S8Sn3Zr in No. 10 by MACE-MPA-0 (machine-learned potential) (remark: doubtful: it includes the strain energy of another functional's geometry) => ΔHf -0.64 eV atom⁻¹
Al2Co3Ti2 in No. 160 by PET-OMat-S (machine-learned potential) => cell volume per atom 13.5 Å³/atom
Sr2CaIr in Pnma, (010) surface, 9.7 Å film by DFT (r2SCAN) => surface formation energy 0.42 J m-2
Mo2Ta3W4 in No. 164, neutral Mo_Ta (next to 1 Mo, 3 Ta and 4 W), 36-atom cell, from the pure elements by PET-OMAD-S (machine-learned potential) => E_form -0.07 eV
InS3Sc in No. 11, freestanding sheet, 1 layer by r2SCAN+rVV10 => computed minimum direct band gap 2.395 eV
tin disulfide (SnS2) in No. 166, Ta_Sn (site 2 of 2), 1 in 12 by DFT (LDA) (remark: doubtful: it includes the strain energy of another functional's geometry) => substitutional energy -1.40 eV
LuPb2(100) surface in No. 139, 5.8 Å film by HISS => DOS near EF (about ±0.2 eV) 0.698 states/eV per atom
Ba4Cd3O4S4Zn in No. 8 by DFT (PBEsol) => cell volume per atom 22.7 Å³/atom
S3TaTeW in No. 8, freestanding sheet, 2 layers by DFT (LDA) => DOS near EF (about ±0.2 eV) 0.545 states/eV per atom
CoGeTi in No. 62, Ga_Ge, 1 in 8 by rev-vdW-DF2 => DOS near EF (about ±0.4 eV) 0.757 states/eV per atom
C5MoSi2Ti2 in No. 156, Hf_Ti (site 1 of 2), 1 in 8 by rMS-RPBEl => DOS near EF (about ±0.4 eV) 0.301 states/eV per atom
GePdZr(001) surface in No. 62, 11.5 Å film by HSE12+SOC => work function 3.52 eV
Hf3VS4Se4 in Pm by TM => computed bandgap 0.00 eV
BiCuO3(001) surface in No. 14, 8.4 Å film by DFT (PBEsol) => EA 4.95 eV
Al6C3N2 in No. 166, Br_C (4-fold site), 1 in 9 by DFT (PBEsol) => unit cell dimension a 3.302 Å, lattice parameter c 40.88 Å, ⟨dNN⟩ (dopant site, 4-fold coordination) 2.524 Å, volume change per atom 3.978 %
FeIr6Pt in No. 123, Ag_Ir (next to 2 Fe, 8 Ir and 2 Pt), 1 in 24 by r2SCAN+rVV10 (remark: doubtful: it includes the strain energy of another functional's geometry) => substitutional energy 0.95 eV